Relaxed structures from a DFT study of these cases:
- a 2-atom Pd cluster on W(110), with half a layer of O in threefold hollows (2×1)
- a single Pd adatom on W(110), with half a layer of O in threefold hollows (2×1)
- a 3-atom Pd cluster on W(110), with half a layer of O in threefold hollows (2×1)
- a 4-atom Pd cluster on W(110), with half a layer of O in threefold hollows (2×1)
- a 5-atom Pd cluster on W(110), with half a layer of O in threefold hollows (2×1)
- a 6-atom Pd cluster on W(110), with half a layer of O in threefold hollows (2×1)

They can include metastable forms and reference structures, such as a clean host or a free molecule. Learned potentials proposed many of the starting structures, and made any amorphous part.

A slab (O8Pd5W64), relaxed in PBEsol with the first 32 atoms held:
77
Lattice="10.9511 0 0 -3.6504 10.3248 0 0 0 26.4" pbc="T T F"
W 0.913 1.291 2
W 3.65 1.291 2
W 6.388 1.291 2
W 9.126 1.291 2
W 0 3.872 2
W 2.738 3.872 2
W 5.476 3.872 2
W 8.213 3.872 2
W -0.913 6.453 2
W 1.825 6.453 2
W 4.563 6.453 2
W 7.301 6.453 2
W -1.825 9.034 2
W 0.913 9.034 2
W 3.65 9.034 2
W 6.388 9.034 2
W 0 0 4.235
W 2.738 0 4.235
W 5.476 0 4.235
W 8.213 0 4.235
W -0.913 2.581 4.235
W 1.825 2.581 4.235
W 4.563 2.581 4.235
W 7.301 2.581 4.235
W -1.825 5.162 4.235
W 0.913 5.162 4.235
W 3.65 5.162 4.235
W 6.388 5.162 4.235
W -2.738 7.744 4.235
W 0 7.744 4.235
W 2.738 7.744 4.235
W 5.476 7.744 4.235
W 9.106 1.307 6.414
W 8.188 3.88 6.411
W 7.282 6.462 6.415
W 6.376 9.056 6.416
W 0.903 1.281 6.459
W 3.629 1.296 6.477
W 6.375 1.323 6.463
W -0.001 3.864 6.471
W 2.719 3.88 6.498
W 5.442 3.892 6.497
W -0.912 6.441 6.466
W 1.814 6.468 6.511
W 4.555 6.493 6.467
W -1.82 9.028 6.481
W 0.914 9.034 6.513
W 3.632 9.06 6.506
W 10.873 0.074 8.597
W 9.931 2.641 8.591
W 9.001 5.212 8.584
W 5.501 7.779 8.63
W 8.124 7.824 8.591
W 8.23 0.021 8.653
W 5.425 0.171 8.673
W 1.799 2.465 8.719
W 7.295 2.594 8.654
W 4.465 2.668 8.727
W 6.414 5.161 8.665
W 3.61 5.352 8.676
W -0.873 10.233 8.741
W 0.933 5.056 8.751
W -0.015 7.632 8.758
W 2.677 7.808 8.864
O 6.91 0.998 9.849
O 5.929 3.528 9.847
O 1.328 0.819 9.852
O 0.319 3.356 9.854
O -0.644 5.915 9.883
O 5.289 6.203 9.942
O -1.488 8.545 9.861
O 4.254 8.788 9.881
Pd 2.857 3.966 10.624
Pd 1.086 9.161 10.66
Pd 1.048 6.461 11.019
Pd 3.568 6.553 11.112
Pd 2.213 8.037 12.681

A slab (O8Pd6W64), relaxed in r2SCAN+rVV10 with the first 32 atoms held:
78
Lattice="10.9511 0 0 -3.6504 10.3248 0 0 0 26.4" pbc="T T F"
W 0.913 1.291 2
W 3.65 1.291 2
W 6.388 1.291 2
W 9.126 1.291 2
W 0 3.872 2
W 2.738 3.872 2
W 5.476 3.872 2
W 8.213 3.872 2
W -0.913 6.453 2
W 1.825 6.453 2
W 4.563 6.453 2
W 7.301 6.453 2
W -1.825 9.034 2
W 0.913 9.034 2
W 3.65 9.034 2
W 6.388 9.034 2
W 0 0 4.235
W 2.738 0 4.235
W 5.476 0 4.235
W 8.213 0 4.235
W -0.913 2.581 4.235
W 1.825 2.581 4.235
W 4.563 2.581 4.235
W 7.301 2.581 4.235
W -1.825 5.162 4.235
W 0.913 5.162 4.235
W 3.65 5.162 4.235
W 6.388 5.162 4.235
W -2.738 7.744 4.235
W 0 7.744 4.235
W 2.738 7.744 4.235
W 5.476 7.744 4.235
W 0.898 9.039 6.445
W 0.895 1.307 6.474
W 3.627 1.305 6.452
W 6.367 1.292 6.482
W 9.105 1.295 6.482
W -0.017 3.884 6.468
W 2.725 3.891 6.478
W 5.465 3.883 6.507
W 8.196 3.877 6.477
W -0.918 6.472 6.479
W 1.819 6.462 6.467
W 4.558 6.464 6.487
W 7.282 6.468 6.474
W -1.839 9.049 6.503
W 3.646 9.043 6.475
W 6.374 9.05 6.495
W 5.366 0.077 8.633
W 10.867 0.117 8.729
W 7.266 2.53 8.732
W 1.812 2.556 8.702
W 4.465 2.667 8.696
W 9.932 2.656 8.7
W 6.406 5.133 8.737
W 0.89 5.16 8.697
W 3.586 5.269 8.725
W 9.037 5.29 8.665
W 0.029 7.737 8.714
W 5.473 7.713 8.743
W 2.66 7.846 8.667
W 8.152 7.826 8.711
W -0.904 10.308 8.69
W 4.532 10.283 8.74
O 1.427 0.931 9.897
O 6.72 0.86 9.88
O 0.426 3.499 9.869
O 5.871 3.463 9.902
O -0.511 6.094 9.878
O 5.062 6.082 9.926
O 4.033 8.634 9.903
O -1.334 8.675 9.889
Pd 8.526 3.779 10.698
Pd 2.124 6.303 10.699
Pd 6.818 8.839 10.744
Pd 9.512 1.137 10.786
Pd 3.107 3.655 10.758
Pd -0.025 3.207 11.86

A slab (O8Pd6W64), relaxed in r2SCAN+rVV10 with the first 32 atoms held:
78
Lattice="10.9511 0 0 -3.6504 10.3248 0 0 0 26.4" pbc="T T F"
W 0.913 1.291 2
W 3.65 1.291 2
W 6.388 1.291 2
W 9.126 1.291 2
W 0 3.872 2
W 2.738 3.872 2
W 5.476 3.872 2
W 8.213 3.872 2
W -0.913 6.453 2
W 1.825 6.453 2
W 4.563 6.453 2
W 7.301 6.453 2
W -1.825 9.034 2
W 0.913 9.034 2
W 3.65 9.034 2
W 6.388 9.034 2
W 0 0 4.235
W 2.738 0 4.235
W 5.476 0 4.235
W 8.213 0 4.235
W -0.913 2.581 4.235
W 1.825 2.581 4.235
W 4.563 2.581 4.235
W 7.301 2.581 4.235
W -1.825 5.162 4.235
W 0.913 5.162 4.235
W 3.65 5.162 4.235
W 6.388 5.162 4.235
W -2.738 7.744 4.235
W 0 7.744 4.235
W 2.738 7.744 4.235
W 5.476 7.744 4.235
W 9.116 1.298 6.447
W 8.191 3.882 6.448
W 0.912 1.3 6.478
W 3.633 1.303 6.471
W 6.386 1.309 6.481
W -0.024 3.875 6.488
W 2.715 3.879 6.484
W 5.448 3.882 6.484
W -0.934 6.457 6.486
W 1.799 6.461 6.48
W 4.542 6.467 6.461
W 7.282 6.466 6.471
W -1.823 9.05 6.502
W 0.904 9.047 6.488
W 6.386 9.049 6.471
W 3.647 9.054 6.491
W 9.944 2.657 8.64
W 8.246 0 8.712
W 5.408 0.14 8.686
W 10.887 0.118 8.679
W 1.814 2.535 8.742
W 4.487 2.647 8.701
W 7.316 2.566 8.689
W 0.875 5.123 8.738
W 6.378 5.131 8.701
W 9.018 5.247 8.69
W 3.527 5.267 8.696
W -0.03 7.696 8.737
W 5.444 7.738 8.685
W 2.653 7.828 8.709
W 8.13 7.83 8.718
W -0.886 10.305 8.736
O 1.373 0.905 9.918
O 6.882 0.948 9.891
O 0.348 3.441 9.878
O 5.946 3.477 9.877
O -0.532 6.029 9.91
O 4.997 6.076 9.862
O -1.401 8.66 9.904
O 4.082 8.683 9.871
Pd 3.195 3.714 10.748
Pd 1.246 8.914 10.689
Pd 6.69 8.878 10.69
Pd 7.644 6.221 10.773
Pd 2.199 6.292 10.794
Pd 4.682 5.762 11.858

A slab (O8Pd6W64, net moment 0.9 μB), relaxed in r2SCAN+rVV10 with the first 32 atoms held:
78
Lattice="10.9511 0 0 -3.6504 10.3248 0 0 0 26.4" pbc="T T F"
W 0.913 1.291 2
W 3.65 1.291 2
W 6.388 1.291 2
W 9.126 1.291 2
W 0 3.872 2
W 2.738 3.872 2
W 5.476 3.872 2
W 8.213 3.872 2
W -0.913 6.453 2
W 1.825 6.453 2
W 4.563 6.453 2
W 7.301 6.453 2
W -1.825 9.034 2
W 0.913 9.034 2
W 3.65 9.034 2
W 6.388 9.034 2
W 0 0 4.235
W 2.738 0 4.235
W 5.476 0 4.235
W 8.213 0 4.235
W -0.913 2.581 4.235
W 1.825 2.581 4.235
W 4.563 2.581 4.235
W 7.301 2.581 4.235
W -1.825 5.162 4.235
W 0.913 5.162 4.235
W 3.65 5.162 4.235
W 6.388 5.162 4.235
W -2.738 7.744 4.235
W 0 7.744 4.235
W 2.738 7.744 4.235
W 5.476 7.744 4.235
W 7.287 6.457 6.45
W 0.901 1.305 6.504
W 3.63 1.293 6.468
W 6.377 1.303 6.463
W 9.117 1.307 6.49
W 0 3.891 6.508
W 2.725 3.884 6.461
W 5.477 3.889 6.479
W 8.214 3.886 6.476
W -0.919 6.465 6.479
W 1.807 6.472 6.466
W 4.55 6.463 6.495
W -1.847 9.035 6.48
W 0.89 9.039 6.478
W 3.629 9.044 6.49
W 6.365 9.042 6.453
W 8.112 7.822 8.638
W 5.359 0.082 8.69
W 10.861 0.075 8.692
W 1.847 2.551 8.729
W 7.283 2.581 8.694
W 4.475 2.683 8.657
W 0.934 5.143 8.711
W 6.427 5.146 8.726
W 3.571 5.257 8.657
W 9.059 5.265 8.684
W -0.012 7.7 8.738
W 5.49 7.715 8.698
W 2.647 7.828 8.71
W -0.939 10.277 8.73
W 4.57 10.292 8.713
W 9.967 2.675 8.762
O 6.814 0.912 9.836
O 1.315 0.891 9.894
O 0.533 3.538 9.907
O 5.858 3.511 9.858
O -0.455 6.065 9.898
O 4.997 6.073 9.859
O -1.48 8.599 9.874
O 4.126 8.637 9.877
Pd 3.955 1.212 10.709
Pd 8.478 3.669 10.72
Pd 9.494 1.101 10.758
Pd 1.362 8.9 10.771
Pd 6.355 0.793 11.842
Pd 8.297 2.125 12.845

A slab (O8Pd6W64, net moment 0.9 μB), relaxed in r2SCAN+rVV10 with the first 32 atoms held:
78
Lattice="10.9511 0 0 -3.6504 10.3248 0 0 0 26.4" pbc="T T F"
W 0.913 1.291 2
W 3.65 1.291 2
W 6.388 1.291 2
W 9.126 1.291 2
W 0 3.872 2
W 2.738 3.872 2
W 5.476 3.872 2
W 8.213 3.872 2
W -0.913 6.453 2
W 1.825 6.453 2
W 4.563 6.453 2
W 7.301 6.453 2
W -1.825 9.034 2
W 0.913 9.034 2
W 3.65 9.034 2
W 6.388 9.034 2
W 0 0 4.235
W 2.738 0 4.235
W 5.476 0 4.235
W 8.213 0 4.235
W -0.913 2.581 4.235
W 1.825 2.581 4.235
W 4.563 2.581 4.235
W 7.301 2.581 4.235
W -1.825 5.162 4.235
W 0.913 5.162 4.235
W 3.65 5.162 4.235
W 6.388 5.162 4.235
W -2.738 7.744 4.235
W 0 7.744 4.235
W 2.738 7.744 4.235
W 5.476 7.744 4.235
W 9.112 1.295 6.449
W 8.188 3.879 6.449
W 0.904 1.297 6.479
W 3.63 1.308 6.466
W 6.375 1.301 6.494
W -0.021 3.87 6.485
W 2.716 3.877 6.485
W 5.451 3.885 6.495
W -0.921 6.464 6.502
W 1.808 6.454 6.472
W 4.551 6.466 6.463
W 7.289 6.471 6.484
W 0.901 9.046 6.461
W 6.388 9.048 6.473
W -1.824 9.051 6.501
W 3.652 9.053 6.475
W 9.931 2.647 8.637
W 8.242 0.002 8.715
W 5.392 0.103 8.657
W 10.877 0.089 8.691
W 1.813 2.521 8.737
W 7.305 2.564 8.697
W 4.469 2.664 8.715
W 0.894 5.104 8.747
W 6.398 5.147 8.722
W 9.036 5.23 8.672
W 3.54 5.26 8.708
W 0.036 7.698 8.733
W 2.664 7.849 8.658
W 5.462 7.754 8.692
W 8.152 7.835 8.742
W -0.89 10.292 8.707
O 1.368 0.887 9.896
O 6.819 0.92 9.859
O 0.336 3.419 9.87
O 5.938 3.486 9.878
O -0.53 6.032 9.899
O 5.001 6.096 9.852
O -1.281 8.684 9.906
O 4.04 8.7 9.852
Pd 3.104 3.78 10.735
Pd 2.097 6.42 10.698
Pd 6.704 8.779 10.739
Pd 7.835 6.211 10.8
Pd 5.373 6.538 11.829
Pd 3.281 5.424 12.775

A slab (O8Pd6W64), relaxed in RPBE with the first 32 atoms held:
78
Lattice="10.9511 0 0 -3.6504 10.3248 0 0 0 26.4" pbc="T T F"
W 0.913 1.291 2
W 3.65 1.291 2
W 6.388 1.291 2
W 9.126 1.291 2
W 0 3.872 2
W 2.738 3.872 2
W 5.476 3.872 2
W 8.213 3.872 2
W -0.913 6.453 2
W 1.825 6.453 2
W 4.563 6.453 2
W 7.301 6.453 2
W -1.825 9.034 2
W 0.913 9.034 2
W 3.65 9.034 2
W 6.388 9.034 2
W 0 0 4.235
W 2.738 0 4.235
W 5.476 0 4.235
W 8.213 0 4.235
W -0.913 2.581 4.235
W 1.825 2.581 4.235
W 4.563 2.581 4.235
W 7.301 2.581 4.235
W -1.825 5.162 4.235
W 0.913 5.162 4.235
W 3.65 5.162 4.235
W 6.388 5.162 4.235
W -2.738 7.744 4.235
W 0 7.744 4.235
W 2.738 7.744 4.235
W 5.476 7.744 4.235
W 0.912 1.299 6.521
W 3.632 1.305 6.516
W 6.385 1.307 6.525
W 9.115 1.298 6.487
W -0.023 3.876 6.532
W 2.716 3.882 6.532
W 5.447 3.883 6.534
W 8.187 3.886 6.488
W -0.934 6.459 6.533
W 1.802 6.46 6.532
W 4.54 6.465 6.517
W 7.279 6.468 6.517
W 0.904 9.047 6.534
W 3.646 9.049 6.541
W 6.384 9.047 6.517
W -1.824 9.048 6.551
W 9.938 2.662 8.714
W 8.237 0.006 8.794
W 5.404 0.139 8.767
W 10.883 0.119 8.758
W 1.803 2.546 8.825
W 7.308 2.573 8.764
W 4.484 2.655 8.789
W 0.868 5.133 8.826
W 6.367 5.144 8.796
W 9.014 5.25 8.769
W 3.526 5.262 8.816
W -0.036 7.71 8.826
W 5.434 7.741 8.784
W 2.64 7.83 8.81
W 8.116 7.831 8.814
W -0.895 10.314 8.82
O 1.371 0.911 10.037
O 6.889 0.96 10.008
O 0.33 3.439 9.996
O 5.957 3.478 9.998
O -0.539 6.033 10.027
O 4.997 6.083 10.015
O -1.408 8.669 10.024
O 4.075 8.696 9.994
Pd 6.695 8.906 10.843
Pd 1.235 8.951 10.846
Pd 3.193 3.661 10.914
Pd 7.687 6.19 10.933
Pd 2.179 6.281 10.958
Pd 4.672 5.73 12.103

A slab (O8Pd6W64), relaxed in PBEsol with the first 32 atoms held:
78
Lattice="10.9511 0 0 -3.6504 10.3248 0 0 0 26.4" pbc="T T F"
W 0.913 1.291 2
W 3.65 1.291 2
W 6.388 1.291 2
W 9.126 1.291 2
W 0 3.872 2
W 2.738 3.872 2
W 5.476 3.872 2
W 8.213 3.872 2
W -0.913 6.453 2
W 1.825 6.453 2
W 4.563 6.453 2
W 7.301 6.453 2
W -1.825 9.034 2
W 0.913 9.034 2
W 3.65 9.034 2
W 6.388 9.034 2
W 0 0 4.235
W 2.738 0 4.235
W 5.476 0 4.235
W 8.213 0 4.235
W -0.913 2.581 4.235
W 1.825 2.581 4.235
W 4.563 2.581 4.235
W 7.301 2.581 4.235
W -1.825 5.162 4.235
W 0.913 5.162 4.235
W 3.65 5.162 4.235
W 6.388 5.162 4.235
W -2.738 7.744 4.235
W 0 7.744 4.235
W 2.738 7.744 4.235
W 5.476 7.744 4.235
W 9.116 1.301 6.436
W 8.188 3.885 6.438
W 4.539 6.468 6.443
W 0.912 1.301 6.464
W 3.632 1.305 6.462
W 6.385 1.31 6.467
W -0.026 3.875 6.475
W 2.712 3.88 6.474
W 5.445 3.883 6.47
W -0.935 6.457 6.471
W 1.797 6.462 6.471
W 7.281 6.468 6.462
W 0.904 9.049 6.481
W -1.823 9.051 6.488
W 3.646 9.056 6.477
W 6.386 9.051 6.462
W 9.942 2.666 8.618
W 8.24 0.006 8.688
W 10.89 0.13 8.657
W 5.411 0.151 8.668
W 1.804 2.539 8.717
W 7.307 2.57 8.662
W 4.487 2.656 8.682
W 0.865 5.126 8.718
W 6.366 5.135 8.678
W 3.526 5.275 8.673
W 9.015 5.255 8.672
W -0.044 7.696 8.714
W 5.429 7.741 8.658
W 2.652 7.84 8.688
W 8.127 7.839 8.698
W -0.893 10.307 8.714
O 4.998 6.081 9.839
O 4.087 8.694 9.848
O 1.379 0.908 9.898
O 6.89 0.954 9.868
O 0.352 3.44 9.858
O 5.949 3.478 9.854
O -0.532 6.028 9.891
O -1.397 8.664 9.884
Pd 1.247 8.905 10.645
Pd 6.687 8.877 10.643
Pd 3.188 3.733 10.707
Pd 7.628 6.236 10.731
Pd 2.206 6.301 10.756
Pd 4.661 5.748 11.806

A slab (O8Pd6W64, net moment 0.7 μB), relaxed in RPBE with the first 32 atoms held:
78
Lattice="10.9511 0 0 -3.6504 10.3248 0 0 0 26.4" pbc="T T F"
W 0.913 1.291 2
W 3.65 1.291 2
W 6.388 1.291 2
W 9.126 1.291 2
W 0 3.872 2
W 2.738 3.872 2
W 5.476 3.872 2
W 8.213 3.872 2
W -0.913 6.453 2
W 1.825 6.453 2
W 4.563 6.453 2
W 7.301 6.453 2
W -1.825 9.034 2
W 0.913 9.034 2
W 3.65 9.034 2
W 6.388 9.034 2
W 0 0 4.235
W 2.738 0 4.235
W 5.476 0 4.235
W 8.213 0 4.235
W -0.913 2.581 4.235
W 1.825 2.581 4.235
W 4.563 2.581 4.235
W 7.301 2.581 4.235
W -1.825 5.162 4.235
W 0.913 5.162 4.235
W 3.65 5.162 4.235
W 6.388 5.162 4.235
W -2.738 7.744 4.235
W 0 7.744 4.235
W 2.738 7.744 4.235
W 5.476 7.744 4.235
W 3.631 1.291 6.515
W 6.375 1.302 6.517
W 9.113 1.31 6.537
W 2.724 3.885 6.503
W 5.478 3.885 6.524
W 8.213 3.885 6.523
W -0.919 6.464 6.523
W 1.804 6.474 6.509
W 4.548 6.462 6.54
W 7.285 6.458 6.49
W -1.847 9.035 6.526
W 0.89 9.042 6.526
W 3.627 9.047 6.54
W 6.361 9.045 6.495
W 0.898 1.304 6.55
W -0.002 3.888 6.557
W 4.466 2.681 8.736
W 3.565 5.262 8.734
W 8.106 7.825 8.714
W 5.356 0.083 8.802
W 10.852 0.08 8.773
W 1.837 2.559 8.811
W 7.273 2.586 8.795
W 0.923 5.149 8.795
W 6.413 5.154 8.807
W 9.053 5.266 8.768
W -0.025 7.709 8.823
W 5.478 7.724 8.777
W 2.643 7.832 8.798
W -0.949 10.286 8.82
W 4.558 10.306 8.808
W 9.958 2.674 8.867
O 1.303 0.896 10.014
O 6.807 0.922 9.987
O 5.841 3.522 9.976
O 0.55 3.55 10.034
O -0.459 6.07 10.019
O 4.993 6.08 9.979
O -1.498 8.597 9.996
O 4.133 8.641 10
Pd 9.524 1.083 10.932
Pd 3.945 1.226 10.864
Pd 8.491 3.685 10.881
Pd 1.361 8.863 10.928
Pd 6.401 0.796 12.061
Pd 8.38 2.16 13.114

A slab (O8Pd6W64, net moment 0.4 μB), relaxed in PBEsol with the first 32 atoms held:
78
Lattice="10.9511 0 0 -3.6504 10.3248 0 0 0 26.4" pbc="T T F"
W 0.913 1.291 2
W 3.65 1.291 2
W 6.388 1.291 2
W 9.126 1.291 2
W 0 3.872 2
W 2.738 3.872 2
W 5.476 3.872 2
W 8.213 3.872 2
W -0.913 6.453 2
W 1.825 6.453 2
W 4.563 6.453 2
W 7.301 6.453 2
W -1.825 9.034 2
W 0.913 9.034 2
W 3.65 9.034 2
W 6.388 9.034 2
W 0 0 4.235
W 2.738 0 4.235
W 5.476 0 4.235
W 8.213 0 4.235
W -0.913 2.581 4.235
W 1.825 2.581 4.235
W 4.563 2.581 4.235
W 7.301 2.581 4.235
W -1.825 5.162 4.235
W 0.913 5.162 4.235
W 3.65 5.162 4.235
W 6.388 5.162 4.235
W -2.738 7.744 4.235
W 0 7.744 4.235
W 2.738 7.744 4.235
W 5.476 7.744 4.235
W 6.375 1.304 6.446
W 7.286 6.459 6.439
W 6.361 9.045 6.443
W 0.9 1.304 6.49
W 3.629 1.295 6.458
W 9.115 1.31 6.48
W 0 3.891 6.493
W 2.724 3.887 6.45
W 5.478 3.89 6.463
W 8.215 3.888 6.466
W -0.92 6.466 6.464
W 1.805 6.473 6.455
W 4.548 6.464 6.48
W -1.851 9.035 6.466
W 0.888 9.039 6.467
W 3.627 9.046 6.476
W 4.474 2.695 8.632
W 3.571 5.267 8.635
W 8.11 7.829 8.616
W 5.358 0.09 8.663
W 10.857 0.083 8.673
W 1.839 2.551 8.707
W 7.267 2.583 8.667
W 9.97 2.685 8.74
W 0.925 5.144 8.686
W 6.42 5.152 8.7
W 9.061 5.274 8.665
W -0.024 7.703 8.712
W 5.479 7.718 8.671
W 2.646 7.833 8.691
W -0.954 10.277 8.707
W 4.557 10.296 8.695
O 6.808 0.918 9.82
O 5.861 3.521 9.832
O 5.002 6.076 9.836
O 1.313 0.892 9.874
O 0.538 3.541 9.886
O -0.448 6.066 9.877
O -1.475 8.597 9.853
O 4.128 8.639 9.855
Pd 9.485 1.117 10.724
Pd 3.965 1.212 10.66
Pd 8.476 3.664 10.682
Pd 1.358 8.921 10.725
Pd 6.354 0.793 11.785
Pd 8.279 2.127 12.794
